Calculated properties

Crystal, Symmetry, Method, Remark, top zone-centre optical mode [1/cm]
Pd₅Ag₄, I4/mmm, EAM (force field), without LO-TO splitting, 175
In5P3As2, C2, SevenNet-l3i5+D3(BJ) (machine-learned potential), without LO-TO splitting, 325
Y₂CuTe, Cmcm, DFT-PBEsol, without LO-TO splitting, 183
Sr2ZnPAs, P21/m, DFT-PBEsol, without LO-TO splitting, 364
MgMn₂Rh₃, P4/mmm, MACE-MPA-0 (machine-learned potential), without LO-TO splitting, 303
BaSrAg2Zn2, P-3m1, PET-OMAD-S (machine-learned potential), without LO-TO splitting, 170
Ta₂NbAsP₂, Amm2, PET-MAD-S 1.6 (machine-learned potential), without LO-TO splitting, 375
Sr₂ScBiO₆, R3̄, DFT-PBEsol, without LO-TO splitting, 695
Ta₂AlC, R3m, SevenNet-l3i5 (machine-learned potential), without LO-TO splitting, 620
Cu₂RhSe₄, P2/m, PET-OMat-S (machine-learned potential), without LO-TO splitting, 238
Co₃Pt₄Ni, I4/mmm, DFT-PBEsol, without LO-TO splitting, 266
Ga₃Bi, P6₃/mmc, DFT-r2SCAN, doubtful: it relaxed to a cell whose proportions differ from the given one's by over 8%; without LO-TO splitting, 166
CsCdTlCl₆, P312, DFT-PBEsol, without LO-TO splitting, 242
YFeGe, I4/mmm, DFT-PBEsol, without LO-TO splitting, 290
Ti2MnIn, P4/mmm, DFT-PBEsol, without LO-TO splitting, 299
Fe₃RhCo₂, P4/mmm, PET-OMat-S (machine-learned potential), without LO-TO splitting, 268
In2AlNP2, Imm2, MACE-MPA-0 (machine-learned potential), without LO-TO splitting, 449
LaGaAl₃, I4mm, DFT-PBEsol, without LO-TO splitting, 347
W2MoGe3Si3, I4mm, DFT-PBEsol, without LO-TO splitting, 405
Ti2TaRh3, P4/mmm, DFT-PBEsol, without LO-TO splitting, 284
SrRh₂Sn₂, I4/mmm, DFT-PBEsol, without LO-TO splitting, 228
RbBaBr₃, Pmmn, PBEsol+D3(BJ), without LO-TO splitting, 152
Ca₃Sn, P6₃/m, PET-OMat-S (machine-learned potential), without LO-TO splitting, 199
RbCdInCl₆, P312, PET-OMAD-S+D3(BJ) (machine-learned potential), without LO-TO splitting, 270